Simulation summary

Task: estimate the GW (G₀W₀@r2SCAN) result for tetragonal SiH₈ in I4̄m2 (at 0.5 GPa).
Answer: calculated smallest direct gap 11.16 eV